{"formula": "In₃CuP₂S₂", "sg": "Fmm2", "xc": "HSE06 hybrid DFT", "theoretical band gap [eV]": 0.97}
{"formula": "ZrSeS", "sg": "P2₁/m", "xc": "HSE06 hybrid DFT", "theoretical band gap [eV]": 1.29, "observed": "ZrSeS (P-3m1): band gap 1.46 eV (single crystal, n-type, approximate)"}
{"formula": "BaSmCuS3", "sg": "Cmcm", "xc": "r2SCANh", "remark": "4f levels left out", "theoretical band gap [eV]": 2.00}
{"formula": "LaK₃Te₂O₉", "sg": "P6₃/mmc", "xc": "HSE06 hybrid DFT", "theoretical band gap [eV]": 4.75}